First-principles data

| Crystal | System | Theory | Remark | ⁶⁷Zn quadrupolar coupling constant C_Q [MHz] |
|---|---|---|---|---|
| amorphous InGaZnO4 of low density (5.24 g/cm³) | Zn atom (bonded to 4 O; 2.91 Å from the defect) at interstitial H (charge -1; as H on metal; nearest metals Zn at 1.7 Å, Zn at 1.8 Å, Zn at 2.9 Å, In at 3.0 Å and Ga at 3.6 Å) | LAK on r2SCAN geometries | such values missed their lab check; a learned potential made the glass; usually not the lowest form at this charge; includes a lasting rearrangement of the glass | 23.9 |